Calculated properties

G0W0@r²SCAN predicts that Sr$_2$IrGa (space group R3m, #160) has a G0W0 electron lifetime at 2 eV of 2.8 fs, a G0W0 electron inelastic mean free path at 2 eV of 1.1 nm, a G0W0 electron inelastic mean free path at 5 eV of 0.4 nm, a hot-hole lifetime at 2 eV (G0W0) of 7.5 fs and an inelastic mean free path (IMFP) of 2 eV holes from G₀W₀ of 1.13 nm.
HSE06 gives Li3CuV4O12 (space group C2) a calculated smallest valence-to-conduction band separation at the same k-point of 1.88 eV.
r2SCAN predicts that BeCdSn$_2$P$_4$ (space group I-4, #82) has a calculated VBM–CBM gap of 1.17 eV.
Boltzmann equation in r²SCAN, with Ir's mass set to 45 gives Sc$_6$IrO$_{12}$ (space group R-3, #148) (temperature: 300, mass of: Ir, mass: 45.0) (remark: without scattering by spins) a directionally averaged κ$_L$ at room temperature from the r2SCAN phonon BTE with one element's mass altered of 6.70 W/(m·K), a largest principal value of the r2SCAN BTE lattice thermal conductivity tensor at room temperature with the mass of one element artificially altered of 8.20 W/(m·K), a r2SCAN BTE phonon thermal conductivity κ$_{ph}$ in the direction of poorest heat conduction at room temperature, with one element assigned a different mass of 5.95 W/(m·K), a lattice thermal conductivity anisotropy κ$_{max}$/κ$_{min}$ at room temperature with one element's mass changed (BTE, r2SCAN) of 1.38, a mean phonon thermal conductivity of the isotopically pure crystal at room temperature from the Boltzmann transport equation in r2SCAN, with the mass of one element altered of 6.71 W/(m·K) and a κ$_{ph}$,a (300 K, r2SCAN BTE, modified mass for one atomic species) of 5.95 W/(m·K).